First-principles data

Cu4FePd4 (I4/mmm, no. 139) by PBEsol => electronic DOS in a window of about ±0.4 eV centered on the Fermi energy 0.611 states/eV per atom, DOS spin polarization near E_F -44.04 %, maximum site-projected spin moment 3.125 μ_B
CCr4Cu2N (Pmm2, no. 25) by LDA => maximum site-projected spin moment 0.000 μ_B
zinc titanium nitride (ZnTiN2) (Pna21, no. 33), (010) facet, film thickness 16.2 Å by HLE16 => E_vac − E_CBM 3.34 eV
AuGe2LaPd (P4/nmm, no. 129) by r²SCAN+SOC => electronic DOS in a window of about ±0.2 eV centered on the Fermi energy 0.381 states/eV per atom
CdSSn5Te5 (Cm, no. 8) by B3LYP => calculated band gap E_g 0.92 eV
NbO6TaV2 (R3, no. 146) by HSE06 => electronic DOS in a window of about ±0.4 eV centered on the Fermi energy 0.156 states/eV per atom, DOS spin polarization near E_F -99.87 %, maximum site-projected spin moment 2.152 μ_B
YPdAs (P4/nmm), neutral N interstitial, 24-atom cell, from the pure elements by PET-MAD-S 1.6 (machine-learned potential) => defect formation enthalpy ΔH_f 0.38 eV
cupric molybdate-III (P-1, no. 2) by r2SCAN (remark: not the ground state) => maximum site-projected spin moment 0.686 μ_B
Au2Nb (P6/mmm, no. 191) by OFR2 => electronic DOS in a window of about ±0.4 eV centered on the Fermi energy 0.374 states/eV per atom
Rh3Sn (Pm-3m, no. 221), In at the Sn position (InSn), 1 out of 8 by r2SCAN => ΔE_sub 0.31 eV
CoRh3Ru3 (R3m, no. 160), (11-20) facet, film thickness 5.3 Å by PBEsol => E_surf 3.00 J m⁻²
CN5Ti2W4 (P3m1, no. 156), neutral W vacancy (VW) (site 3 of 4), relative to the pure elements, supercell of 48 atoms by r2SCAN => defect formation enthalpy ΔH_f -0.19 eV